Task: estimate the transition-state theory on rev-vdW-DF2//r2SCAN+rVV10 (no better than guessing on published processes) result for the initial uptake of GeH4 with no inhibitor on Si(100)-(2×1) surface with two H per dimer (one on each atom) versus an amorphous SiO2 surface with 4.1 OH sites per nm² (partial pressure of the precursor: 10 Pa) (remark: this method missed its lab check on sticking probabilities; first steps on ideal surfaces, not a film's selectivity; one patch of a glass that a learned potential made; the reference surface relaxed to a lower form; the slab has a lower form; this approach missed its lab check on selectivity).
Answer: log10 relative uptake rate (H-terminated Si vs. SiO2, 400 °C) -3.4, log10 relative uptake rate (H-terminated Si vs. SiO2, 500 °C) -2.8 and log10 relative uptake rate (H-terminated Si vs. SiO2, 600 °C) -2.4